Calculated properties

According to optB88-vdW//r²SCAN+rVV10, the reaction N-H* + Ru(EtCp)2 → N-Ru(EtCp)* + EtCpH (Ru(EtCp)2 = bis(ethylcyclopentadienyl)ruthenium) at a full inhibitor layer of butylamine (bound by BuNH2 → C4H11N*; 1.7 per nm²) on a-Si3N4 with an areal density of 4.3 per nm² for NH2 and 4.3 per nm² for NH (simulation cell cross-section 1.16 nm²) (remark: not checked against measurements; an unconfirmed saddle; its edge-sharing tetrahedra may be unusually reactive; one patch of a glass that a learned potential made; the slab has a lower form) has a transition-state energy (relative to the separated reactants) of 1.08 eV, an activation barrier (from the adsorbed state) of 2.45 eV and a shift of the transition-state energy by the inhibitor (inhibited less uninhibited surface, each at its best site) of -0.22 eV.
According to ωB97X-D3(BJ), gaseous SnCl(OH)2⁻ (singlet, anion of: chlorodihydroxotin) has a Sn-Cl distance of 2.534 Å, a shortest Sn-O distance (center to ligand) of 2.032 Å, a longest Sn-O distance (center to ligand) of 2.045 Å, a smallest Cl-Sn-O angle of 89 degrees, a largest Cl-Sn-O angle of 97 degrees and a O-Sn-O angle of 95 degrees.
According to r²SCAN on HSE06 geometries, Ge on Si's site next to Zn on Si's site in diamond cubic Si (Fd-3m) (charge +1, spin 3/2, about C3v symmetry, nucleus: Si with 4 Si at 2.36 Å, 6.01 Å from the atom with the most spin, mean of 3 alike) (remark: the ground state is unsure; probably depends on the cell's size; sensitive to the k-mesh; the isotropic part lacks core polarization) has an isotropic ²⁹Si hyperfine coupling a of -4.20 MHz and an axial ²⁹Si hyperfine coupling b (A∥ = a + 2b) of -1.47 MHz.
According to DFT (r2SCAN), a Ga atom (with a share of the trapped electrons; neighbours O at 1.91, 1.96 and 1.99 Å; nearest metal Ga at 2.54 Å; 1.62 Å from the defect) at an O vacancy (charge 0; the missing O was bonded to 1 In and 2 Ga; nearest metals Ga at 1.6 Å, Ga at 1.6 Å, In at 2.7 Å, Ga at 3.2 Å and Zn at 3.3 Å) in amorphous In-Ga-Zn oxide (In:Ga:Zn = 2:1:2) (remark: such values missed their lab check; a learned potential made the glass) has a quadrupole coupling C_Q of ⁷¹Ga of 21.0 MHz and a field-gradient asymmetry η of 0.72.
According to scalar-relativistic Hartree-Fock, an isolated Zr⁰–Pb⁰ atom pair (lowest state found, referenced to the free atoms) (remark: not checked against measurements; lacks spin-orbit coupling, which matters here) has an interaction energy (1.1 Å apart) of 193.5 eV, an interaction energy (1.2 Å apart) of 130.6 eV, an interaction energy (1.3 Å apart) of 89.65 eV, an interaction energy (1.4 Å apart) of 62.25 eV, an interaction energy (1.5 Å apart) of 43.30 eV and an interaction energy (1.6 Å apart) of 30.05 eV.
At the rev-vdW-DF2//r²SCAN+rVV10 level, the reaction O-H* + Hf(MeCp)2Me(OMe) → O-Hf(MeCp)2Me* + MeOH (Hf(MeCp)2Me(OMe) = methoxo(methyl)bis(methylcyclopentadienyl)hafnium) at a full inhibitor layer of butanethiol (bound by BuSH + OH* → C4H9S* + H2O; 3.3 per nm²), less one molecule per cell, on amorphous HfO2 with 6.7 OH per 100 Å² of surface (simulation cell cross-section 1.19 nm²) (remark: not checked against measurements; one patch of a glass that a learned potential made) shows a transition-state energy (relative to the separated reactants) of -0.32 eV, an activation barrier (from the adsorbed state) of 0.51 eV, a shift of the transition-state energy by the inhibitor (inhibited less uninhibited surface, each at its best site) of 0.17 eV, a reaction energy (from the separated reactants to the adsorbed products) of -0.47 eV and a reaction energy (from the separated reactants to the separated products) of 0.14 eV.
At the ωB97X-D3(BJ) level, the gas-phase oxidative addition Pt(acac)2 + HCl → PtH(acac)2Cl (acac: acetylacetonate) shows a Hirshfeld charge on the Pt in the first reactant of 0.34 e, a Cl-H distance (reacting bond in the second reactant) of 1.28 Å, a Cl-H Mayer bond order (reacting bond in the second reactant) of 0.99 and a Hirshfeld charge on the Cl in the second reactant of -0.13 e.
According to LAK on r²SCAN geometries, an In atom (bonded to 4 O; to 5 O without the defect; 2.37 Å from the defect) at an O vacancy (charge +2; the missing O was bonded to 2 In and 2 Zn; nearest metals Zn at 2.0 Å, In at 2.4 Å, In at 2.4 Å, Zn at 3.0 Å and Ga at 3.4 Å) in amorphous oxide with a metal composition of In:Ga:Zn = 1:1:2 (remark: such values missed their lab check, which had only other elements; a learned potential made the glass; includes a lasting rearrangement of the glass) has a quadrupole coupling C_Q of ¹¹⁵In of 534 MHz.
According to DFT (r2SCAN), a Zn atom (bonded to 4 O; 3.96 Å from the defect) at interstitial H (charge +1; as a hydroxyl; nearest metals Zn at 2.4 Å, Zn at 2.5 Å, Zn at 2.5 Å, Zn at 2.6 Å and Zn at 2.6 Å) in amorphous Ga-Zn oxide (Ga:Zn = 1:5) (remark: such values missed their lab check; a learned potential made the glass) has a quadrupole coupling C_Q of ⁶⁷Zn of 24.1 MHz and a field-gradient asymmetry η of 0.39.
At the hybrid DFT (HSE06) level, the Si interstitial (Si(i)) in zinc blende boron phosphide (defect charge of +2) (remark: from a small supercell, whose images affect the defect strongly) shows a distance from Si to B (the 4 nearest B) of 2.01 Å and a distance from Si to P (the 6 nearest P) of 2.40 Å.
According to HSE06 on r²SCAN geometries, interstitially incorporated Ru in amorphous Si4O5N2 (q = 0, average of the lowest-energy sites of the cells) (remark: not checked against measurements; a learned potential made the glass) has a solution energy (against a free Ru atom) of -2.71 eV.
According to rev-vdW-DF2, Mo(CH2CHCHCH2) adsorbed on Mo(110) has a shortest bond from adsorbate Mo to surface Mo of 2.39 Å, a shortest bond from adsorbate C to surface Mo of 2.17 Å, a shortest bond from adsorbate H to surface Mo of 2.10 Å, a Mo-C bond length within the adsorbate of 2.38 Å, a Mo-H bond length within the adsorbate of 2.08 Å and a longest C-C bond length within the adsorbate of 1.49 Å.
At the B2GP-PLYP-D3(BJ)//ωB97X-D3(BJ) level, the gas-phase dissociative electron attachment e⁻ + AlMe(NH3) → Al(NH3) + CH3⁻ (remark: not checked against measurements; a structure keeps a stray imaginary mode) shows a thermochemical threshold energy at 0 K of 2.94 eV.
According to HSE06 (partly with r²SCAN force constants) + T-matrix, Ti on In's site in zinc-blende InAs (F-43m) (charge +1) (remark: not checked against measurements; the defect's scattering is probably a little low; a weak resonance can come from the cell's size) has a resonant phonon-scattering frequency of 2.5 THz.
At the r²SCAN-D4//ωB97X-D3(BJ) level, the symmetric cleavage of gas-phase (CH2SiH3)2 to give CH2SiH3 + CH2SiH3 (parent molecule: 1,4-disilabutane) (remark: not checked against measurements) shows a bond dissociation energy at 0 K of 3.16 eV.
At the ωB97M-V//ωB97X-D3(BJ) level, the gas-phase dissociative electron attachment e⁻ + Sn(tBu)(NMe2) → Sn(NMe2) + tBu⁻ (remark: not checked against measurements) shows a thermochemical threshold energy at 0 K of 2.05 eV.
According to r²SCAN+rVV10, a C atom (bonded to 2 H, C and S) of intact adsorbed EtSH on bare cubic TaN(100), distorted (coverage 0.65 per nm²) (remark: the thin slab distorts; the surface is metastable, as it has a lower form) has a bond length C-H of 1.09 Å, a bond length C-C of 1.51 Å, a bond length C-S of 1.83 Å and a height above the adsorbate-free surface's top heavy atom of 2.7 Å.
According to B2GP-PLYP-D3(BJ)//ωB97X-D3(BJ), the gas-phase DEA process e⁻ + Ag(OH) → Ag + OH⁻ (remark: not checked against measurements) has a thermochemical threshold energy at 0 K of 0.57 eV.
At the CCSD(T)//PBE0-D3(BJ) level, the gas-phase reaction BH2(iPr) → BH2 + iPr (remark: not checked against measurements) shows a bond dissociation enthalpy at 298 K of 408.8 kJ/mol.
At the DFT (r2SCAN) level, an O atom (bonded to 1 Ga and 2 Zn; 2.81 Å from the defect) at interstitial H (charge -1; as a hydroxyl; nearest metals In at 2.6 Å, In at 2.7 Å, In at 2.8 Å, In at 2.8 Å and Zn at 3.1 Å) in amorphous oxide with a metal composition of In:Ga:Zn = 4:2:3 (remark: such values missed their lab check; a learned potential made the glass; it may ionize in a larger cell; metals trap two of the electrons, and in HSE06 such forms are almost never as stable as charge +1; includes a lasting rearrangement of the glass) shows a quadrupole coupling C_Q of ¹⁷O of 4.53 MHz and a field-gradient asymmetry η of 0.80.
According to DFT (r2SCAN), a-In-Ga-Zn-O (In:Ga:Zn = 1:3:2) containing an H_i defect (sample average) (remark: a learned potential made the glass; the activation energy is too high, to judge by measurements) has a long-range migration barrier from the deepest site (charge +1) of 1.36 eV.
At the r²SCAN-D4//ωB97X-D3(BJ) level, gaseous GeEt2Cl2 (name: dichlorodiethylgermane) (remark: not checked against measurements) shows a vertical ionization energy of 9.55 eV, an adiabatic ionization energy of 9.08 eV, an adiabatic electron affinity of 0.79 eV and an anion vertical detachment energy of 2.62 eV.
At the r²SCAN ΔSCF on r²SCAN+rVV10 geometries level, a C atom (bonded to H and 2 N) of intact adsorbed 1,2,4-triazole on adsorbate-free W(110) (surface concentration Γ = 0.88 nm⁻²) (remark: not checked against measurements) shows a core-level C 1s binding-energy shift (relative to C bonded to H and 2 N in gaseous triazole, 1.32 and 1.36 Å from its heavy neighbours, after adding the adsorbate-free surface's work function) of -1.42 eV, an initial-state part of the C 1s shift (relative to C bonded to H and 2 N in gaseous triazole, 1.32 and 1.36 Å from its heavy neighbours, after adding the adsorbate-free surface's work function) of 2.14 eV and a final-state (screening) part of the C 1s shift (relative to C bonded to H and 2 N in gaseous triazole, 1.32 and 1.36 Å from its heavy neighbours, after adding the adsorbate-free surface's work function) of -3.56 eV.
According to r²SCAN+rVV10, a 4-atom Ir cluster on Ir(111) (lowest form found, unreacted with the surface) (remark: this method missed its lab check; a larger cell may hold a lower, longer shape) has a binding energy per atom against isolated adatoms (positive if bound) of 0.74 eV, an energy to detach one atom as an isolated adatom of 1.00 eV, an energy per atom relative to the bulk metal of 1.42 eV, a binding energy per atom against free atoms (positive if bound) of 6.16 eV and an energy to split into adsorbed clusters of 2 and 2 atoms of 1.42 eV.
At the PBEsol at r²SCAN's lattice level, the Mg–H complex (Mg(Al)–H(i)) in corundum (aluminium oxide) (charge 0, C1 symmetry, local vibrational mode: the 3rd highest of 3, a bend or wag of H across its bond to O) shows a harmonic wavenumber of 1029 cm-1.
According to HSE06-D3(BJ)//r²SCAN+rVV10, the etch step (*Ge)GeCl3 + HCl(g) → *GeH + GeCl4(g) (HCl breaking the last Ge-Ge back bond; once the site has reacted with 2 HCl) on Ge(111) covered by 1 ML Cl (one per top Ge atom) (1.25 nm^2 surface supercell) (remark: r2SCAN+rVV10 missed its lab check on barriers; a barrierless path may exist; a lower path may exist; includes the strain of a crowded layer; its electronic state is in doubt; other bonds change too) has an activation barrier (from the adsorbed state) of 2.94 eV, a transition-state energy (relative to the separated reactants) of 2.76 eV, a reverse barrier (from the adsorbed products) of 4.55 eV and an overall barrier (largest rise from any state to a later one, desorption included) of 2.94 eV.
According to r²SCAN+rVV10, polar Pca2₁ HfO2 containing B on 12.5% of cation sites together with compensating O-site vacancies on 3.12% of O sites (zero external stress, single Hf28B4O62 SQS cell, concerted ferroelectric switching by O migration across the cation layers via Pbcm) (remark: not checked against measurements) has a switching barrier of 232.7 meV per formula unit, an energy of the reversed state relative to the start, with the dopants left in place of -10.1 meV per formula unit and a spontaneous polarization (half the charge switched along c) of 79.5 μC/cm².
At the transition-state theory on r²SCAN+rVV10 level, the reaction [C2H3O2]* + Hf(NMe2)4 → NMe2* + [C2H3O2]Hf(NMe2)3 (Hf(NMe2)4 = tetrakis(dimethylamido)hafnium) at a full inhibitor layer of acetic acid (bound by AcOH + OH* → C2H3O2* + H2O; 3.4 per nm²) on amorphous SiO2 with 4.1 OH per nm² (1.45 nm² cell, gas at 10 Pa) (remark: not checked against measurements; from a constrained structure, not a true saddle; one patch of a glass that a learned potential made; the slab has a lower form; with estimated vibrations) shows a log10 of the net rate per site in s⁻¹, ignoring competing reactions (150 °C) of 4.0, a log10 of the net rate per site in s⁻¹, ignoring competing reactions (250 °C) of 2.7 and a log10 of the net rate per site in s⁻¹, ignoring competing reactions (350 °C) of 1.4.
According to RPBE on rescaled r²SCAN geometries, the substitutional-interstitial Zr-C pair (Zr on the Cu site) in copper (Cu) (Fm-3m) (108-site supercell, pair separation 4.10 Å, 1 common host neighbor, C coordinated by 6 Cu) (remark: not checked against measurements) has a binding energy (positive if they attract) of 0.011 eV.
According to r²SCAN+rVV10//rev-vdW-DF2, the reaction Al(CH3CH(CH2)CH3)3(g) + Ni(PF3)4(g) → NiAl(s) + 3 CH3C(CH2)CH3(g) + 4 PF3(g) + 3/2 H2(g) (remark: this method missed its lab check, putting depositions too far uphill) has an electronic reaction energy of 3.65 eV, a reaction free energy with each gas at 1 bar (200 °C) of -1.74 eV, a reaction free energy with each gas at 1 bar (300 °C) of -2.71 eV and a reaction free energy with each gas at 1 bar (400 °C) of -3.68 eV.
According to B2GP-PLYP-D3(BJ)//ωB97X-D3(BJ), the gas-phase dissociative ionization e⁻ + HMe-amd → CH3NHCNCH3⁺ + CH3 + 2 e⁻ (parent molecule: N,N'-dimethylacetamidine) (remark: this method's mean absolute error is over its lab check's limit) has a thermochemical threshold energy at 0 K of 9.29 eV.
According to LAK on r²SCAN geometries, GaAs (F-43m) with C on 3.7% of the As sites (8.1×10²⁰ cm⁻³) (periodic array of neutral dopants, at the undoped r2SCAN lattice, no spin-orbit coupling) (remark: not checked against measurements) has a number of free holes per dopant of 1.